First-principles data

formula; space group; case; method; result
ordered Mg₀.₇₅Zn₀.₂₅O; Pm-3m; density: 18, kelvin: 300, masses: electron 0.3 hole 6.54; the equilibrium of free and self-trapped holes; "Fermi energy E_F above the valence band maximum at 300 K 0.24 eV; degree of self-compensation of the dopant by native point defects 77 %"
O1 Zn1; -; density: 18, kelvin: 300, masses: electron 0.2 hole 2.94; the equilibrium of acceptors and holes; Fermi energy E_F above the valence band maximum at 300 K 1.48 eV